First-principles data

We ran r²SCAN+SOC on NbMo5 in C2/m and found that its density of states within about 0.2 eV of the Fermi level is 0.494 states/eV per atom.
When a neutral native phosphorus interstitial (P_i) in In8PAs3Sb4 in R3m (supercell of 48 atoms) is calculated with B1WC (remark: doubtful: the k-mesh, or the interpolation on it, may be too coarse), the theoretical widest gap near the Fermi level is 0.360 eV and the theoretical gap between filled and empty levels is 0.360 eV.
When a neutral tantalum-site vacancy (VTa) (site 2 of 4) in Ta15Ru in Pm-3m (Ru-rich limit, 32-atom supercell) is calculated with MACE-MPA-0 (machine-learned potential), the formation energy is 2.43 eV.
When a (11-20)-oriented surface of TlSbTeO6 in P312 (10.6 Å slab) is calculated with r²SCAN+SOC (remark: doubtful: it includes the strain energy of another functional's geometry), the surface energy is 0.86 J/m².
We ran r2SCAN on Mg3HfZr2N6 in C2/m and found that its transverse speed of sound in a polycrystal is 4.679 km/s and its elastic Debye temperature is 685.6 K.
When wurtzite indium phosphide in P63mc is calculated with SOGGA, the bulk modulus is 69 GPa. Measurements on InP (cubic, F-43m) find a bulk modulus of 71 GPa.
When Ga substituting for Ta in TaB2 in P-3m1 (1 in 18) is calculated with HSE06, the density of states within about 0.4 eV of the Fermi level is 0.276 states/eV per atom.
We ran LDA on PoSbBr in P3m1 and found that its volume is 32.3 Å³ per atom.
When neutral tin on the scandium site (SnSc) (site 2 of 2) in Sc2ZnSnN4 in Pm (32-atom simulation cell, with respect to the elemental phases) is calculated with PET-OMat-S (machine-learned potential), the formation energy is 3.92 eV.
When zinc replacing nickel (ZnNi) (4-fold site) in AuNi5Te8 in I-4m2 (1 out of 10) is calculated with r²SCAN+rVV10, the density of states within about 0.4 eV of the Fermi level is 0.593 states/eV per atom.
When a neutral titanium-site vacancy (VTi) (15-fold site) in Ti6Ni7 in R-3m (Ti-rich limit, 52-atom supercell) is calculated with r2SCAN, the formation energy is 3.02 eV.
We ran HSE06 on Ca2Ag2BiSb in Pmc21 and found that its formation energy is -0.72 eV per atom.
We ran PET-OMat-S (machine-learned potential) on neutral nitrogen on the phosphorus site (NP) (site 2 of 3) in In6NP3As2 in Cm (36-atom simulation cell, with respect to the elemental phases) and found that its formation energy is 1.27 eV.
We ran r2SCAN on Ta3Nb2VN3 in Cm and found that its mean distance from Nb to its 3 nearest neighbours is 2.173 Å and its mean distance from V to its 3 nearest neighbours is 2.068 Å.
When a (101)-oriented surface of PdFeOTe in P4/nmm (3.5 Å slab) is calculated with HSE06 (remark: doubtful: the cells may differ in a second way, such as a distortion that only some of them made, so their differences needn't come from the stated change), the work function is 5.22 eV.
We ran HSE06 on a (110)-oriented surface of W6Ag in C2/m (8.1 Å slab) and found that its theoretical band gap is 0.00 eV.
When a neutral gallium-site vacancy (VGa) (site 1 of 3) in Ga3Al3P5Sb in P3m1 (36-atom simulation cell, with respect to the elemental phases) is calculated with LDA (remark: doubtful: it includes the strain energy of another functional's geometry), the formation energy is 4.01 eV.
When Zr5Si4 in P63/mcm is calculated with LDA, the density of states within about 0.4 eV of the Fermi level is 0.529 states/eV per atom.
When Ag7Cu2 in R-3 is calculated with vdW-DF2, the theoretical band gap is 0.00 eV.
When a (100)-oriented surface of Cs2PtH4 in P42/mnm (12.2 Å slab) is calculated with vdW-DF3-opt1, the electron affinity is 1.55 eV.
When YNb2Al4 in I4/mmm is calculated with r2SCAN, the lattice constant a is 6.887 Å and the lattice constant c is 5.471 Å.
When a (010)-oriented surface of Sc3SiSe2 in Immm (10.8 Å slab) is calculated with r2SCAN, the mean distance to the nearest neighbour is 2.653 Å, the distance between the film's outermost nuclei is 8.450 Å and the shortest distance between two atoms is 2.551 Å.
We ran r²SCAN+rVV10 on the (10-11) surface of Co2CuSn4 in R-3m (7.0 Å film) and found that its work function is 4.48 eV.
When Al3GaNPAs2 in Cm is calculated with HSE06, the theoretical band gap is 1.33 eV.